First-principles data

Th2Rh2Ga (Immm, #71) by DFT (r2SCAN) -> shear modulus 34.4 GPa, Young's modulus 94.6 GPa
Cr3Fe3Ge2B (P-62m, #189) by DFT (r2SCAN) -> shear modulus 68 GPa, Young's modulus 170 GPa
Zn3Mo2O9 (P21/m, #11) by DFT (r2SCAN) -> shear modulus 28 GPa, Young's modulus 71 GPa
Zr2Ta2Mn3 (P3m1) by DFT (r2SCAN) -> shear modulus 75 GPa, Young's modulus 186 GPa
LiMnPd2 (P-6m2) by DFT (r2SCAN) -> shear modulus 33 GPa, Young's modulus 88 GPa
Sc2MgFeRh2 (P-3m1) by DFT (r2SCAN) -> shear modulus 46 GPa, Young's modulus 121 GPa
LaF3 (Pm-3n) by DFT (r2SCAN) -> shear modulus 61 GPa, Young's modulus 159 GPa; vs measured: LaF3 (P-3c1): shear modulus = 46 GPa, Young's modulus = 120 GPa
Ba7Cu3Nb4O21 (R3, #146) by DFT (r2SCAN) -> shear modulus 75 GPa, Young's modulus 190 GPa
Ca6ScBi3N2 (I4/mmm), no spin by r²SCAN+rVV10 -> shear modulus 37.3 GPa, Young's modulus 91.1 GPa
chalcocyanite (CuSO4) by r²SCAN+U -> shear modulus 34 GPa, Young's modulus 89 GPa
La2NiN2 (I4/mmm, #139) by DFT (r2SCAN) -> shear modulus 54 GPa, Young's modulus 141 GPa
A15 Nb3Cr by DFT (r2SCAN) -> shear modulus 66 GPa, Young's modulus 174 GPa
Cu3NbTe4 (P3m1, #156) by r²SCAN+rVV10 -> shear modulus 13 GPa, Young's modulus 36 GPa
Co2AlGe (P-6m2) by DFT (r2SCAN) -> shear modulus 94 GPa, Young's modulus 235 GPa
CaMnTc2O6 (P42/nmc) by r²SCAN+U -> shear modulus 86 GPa, Young's modulus 226 GPa
Mn2VO(PO4)2 (I4cm, #108) by r²SCAN+U+rVV10 -> shear modulus 15 GPa, Young's modulus 42 GPa